Compound  Symmetry  measured  Functional  Result
Ga2CuIr2MnTi2  P-4m2  -  DFT-r2SCAN  intraband plasma frequency 1.43 eV; square root of the mean-square Fermi velocity 1.98 ×10⁵ m/s; figure of merit ρ_0λ 50.4 ×10⁻¹⁶ Ω m²; lowest free-carrier plasma energy 1.30 eV; maximum plasma energy ħω_p 1.49 eV; resistivity scaling figure of merit ρλ for the best axis 46.2 ×10⁻¹⁶ Ω m²
Ga2AuLiSe4  I-4  -  DFT-r2SCAN  hole eff. mass (ab plane) 1.2 m₀; c-axis hole effective mass 1.3 m₀
OsCaRa2O6  Fm-3m  -  DFT-r2SCAN  absolute value of the spin moment μ_S at the Os site (SOC included) 0.82 μ_B
AlInPt4Y2  P-3m1  -  DFT-r2SCAN  ratio of absorption cross-section to particle volume for a small sphere suspended in water at wavelengths of 400 to 700 nm 22 μm²/μm³; ratio of absorption cross-section to particle volume for a small sphere suspended in water at wavelengths of 700 to 1350 nm 5.4 μm²/μm³
Li3Y2US6  C2/m  -  DFT-r2SCAN  E_above_hull 25 meV/atom; energy of cohesion 5.00 eV/atom; crystal density 4.17 g/cm3; energy of formation including the spin-orbit interaction -1.976 eV/atom
rubidium tellurite  C2/m  -  DFT-HSE06  computed smallest valence-to-conduction band separation at the same k-point 4.93 eV; computed band-gap energy (incl. SOC) 4.77 eV; computed minimum direct band gap with spin-orbit coupling 4.92 eV
MnLaTeO6  C2/c  -  r2SCAN+U  rate of change of the band gap with pressure -1.2 meV/GPa; computed band gap volume deformation potential 0.16 eV; computed direct-gap volume deformation potential a_V 0.20 eV; logarithmic derivative of the magnetic moment with respect to volume 0.17; B 133 GPa
In8Hg  I4/mmm  -  DFT-r2SCAN  volume per atom 25.9 Å^3/atom
MnSiS4  C2/m  -  r2SCAN+rVV10  volume per atom 18.3 Å^3/atom
HgAu4P10  R3m  -  DFT-r2SCAN  Au 5d orbital occupancy per atom 9.6; gold 5d band centre (filled states only, Fermi level at zero) -4.52 eV; Hg 5d orbital occupancy per atom 9.9; mercury 5d band centre (filled states only, Fermi level at zero) -7.21 eV; P 3p orbital occupancy per atom 3.5; phosphorus 3p band centre (filled states only, Fermi level at zero) -4.54 eV
Zr2MgY  P4mm  -  DFT-r2SCAN  hyperbolic bandwidth 0.00 eV; average imaginary part of the interband relative permittivity (800–2500 nm) 41
HfHgCsTe3  P-1  -  r2SCAN+rVV10  E_form -0.88 eV/atom
RuMoCaP2  I-4m2  -  DFT-r2SCAN  mean atoms-in-molecules (AIM) basin volume for Ca 13.0 Å³; mean atoms-in-molecules (AIM) basin volume for Mo 16.2 Å³; mean atoms-in-molecules (AIM) basin volume for Ru 18.1 Å³; mean atoms-in-molecules (AIM) basin volume for P 18.3 Å³
PdNiTeO6  P42nm  -  r2SCAN+U  mean Ni spin magnetic moment including the spin polarization it induces 2 μ_B
VTaSr2O6  I4/m  -  r2SCAN+U  spacing between the uppermost valence band and the next one of like spin 0.00 eV
inverse spinel dizinc stannate  P4122  -  GW (G0W0 from r2SCAN)  computed bandgap 3.70 eV
TaCoCa2O6  P21/m  -  r2SCAN+U  volume per atom 11.6 Å^3/atom
zirconium diphosphide  Pnma  density 5.098 g/cm³ (X-ray)  DFT-r2SCAN  G-modulus 84.8 GPa; elastic modulus (E) 209 GPa; ν 0.23; crystal density 5.03 g/cm3; B 131 GPa; universal anisotropic index 0.31
AuHgNaS2  Pccm  -  r2SCAN+rVV10  E_above_hull 51 meV/atom; energy of cohesion 2.86 eV/atom; crystal density 6.91 g/cm3; energy of formation including the spin-orbit interaction -0.489 eV/atom
GaPdLa  P-62m  -  DFT-r2SCAN  worst-axis ρ_0λ 24.9 ×10⁻¹⁶ Ω m²
Ta4GeB3  P63/mmc  -  DFT-r2SCAN  worst-axis ρ_0λ 20.6 ×10⁻¹⁶ Ω m²
ScBa5S6  C2/m  -  r2SCAN+rVV10  lightness (L*) 42; redness (a*) 0.00; CIELAB b* -11; CIELAB chroma C* 11
Ba2NiAgZn6  Fm-3m  -  DFT-r2SCAN  electric field gradient (EFG) V_zz at barium nuclei 0.00 ×10²¹ V/m²; electric field gradient (EFG) V_zz at nickel nuclei 0.00 ×10²¹ V/m²; electric field gradient (EFG) V_zz at silver nuclei 0.00 ×10²¹ V/m²; electric field gradient (EFG) V_zz at zinc nuclei -10.9 ×10²¹ V/m²; η of the EFG at Zn 0.00; magnitude of the Zn quadrupole coupling constant 32.0 MHz
NbFrCl6  C2/c  -  r2SCAN+rVV10  electron effective mass along the b axis 4.5 m₀; conduction-band effective mass normal to the (001) plane 4.6 m₀; effective mass of electrons along the crystallographic a axis 5.8 m₀
TiO(SeO4)  C2/c  -  DFT-r2SCAN  energy separation between the two highest valence bands 0.00 eV
VNbO4  P21/c  -  r2SCAN+U  electron effective mass m_n* (density of states) 1.5 m₀; effective conduction band density of states (300 K) 4.5e+19 per cm³; gap to the next-higher conduction band in the same spin channel 0.02 eV; effective mass of holes 6.6 m₀; effective hole mass for density of states calculations 11 m₀; hole effective density of states (Nv) at 300 K 8.7e+20 per cm³
CaBi2TeO8  Cmmm  -  DFT-r2SCAN  Te 5p orbital occupancy per atom 1.3; tellurium 5p band centre (filled states only, Fermi level at zero) -6.27 eV; O 2p orbital occupancy per atom 5.0; oxygen 2p band centre (filled states only, Fermi level at zero) -3.25 eV
EuK2SiSe5  P21/c  -  r2SCAN+rVV10  elastic stiffness C11 55.3 GPa; elastic stiffness C12 13.2 GPa; elastic stiffness C13 25.2 GPa; elastic stiffness C22 54.3 GPa; elastic stiffness C23 12.7 GPa; elastic stiffness C33 49.9 GPa
Ga5In  Immm  -  DFT-r2SCAN  orbital-resolved DOS at E_F for In 5s (eV⁻¹ per In atom) 0.12; orbital-resolved DOS at E_F for In 5p (eV⁻¹ per In atom) 0.21; orbital-resolved DOS at E_F for Ga 4s (eV⁻¹ per Ga atom) 0.056; orbital-resolved DOS at E_F for Ga 4p (eV⁻¹ per Ga atom) 0.24
TlRbGe2Br6  C2/c  -  r2SCAN+rVV10  computed bandgap 3.40 eV
La6InSn  P4/mmm  -  DFT-r2SCAN  mean atoms-in-molecules (AIM) basin volume for La 29.5 Å³; mean atoms-in-molecules (AIM) basin volume for In 41.2 Å³; mean atoms-in-molecules (AIM) basin volume for Sn 41.9 Å³
zinc tin diphosphide  P-4m2  ZnSnP2 (chalcopyrite, I-42d): Debye temperature 352 K  DFT-r2SCAN  B/G 1.70; longitudinal wave speed c_L 5.42 km s⁻¹; shear-wave speed c_s 3.11 km s⁻¹; average sound velocity 3.46 km s⁻¹; characteristic Debye temperature Θ 364 K; amorphous limit of the lattice thermal conductivity 0.81 W/m-K